{"compound": "Be4Si2O7(OH)2", "space_group": "Cmc2_1, orthorhombic", "method": "r2SCAN meta-GGA", "vibrational contribution to the free energy at 50 K [meV/atom]": 133, "vibrational contribution to the free energy at 100 K [meV/atom]": 133, "vibrational contribution to the free energy at 200 K [meV/atom]": 130, "vibrational contribution to the free energy at 298 K [meV/atom]": 122, "vibrational contribution to the free energy at 600 K [meV/atom]": 73, "vibrational contribution to the free energy at 1000 K [meV/atom]": -40}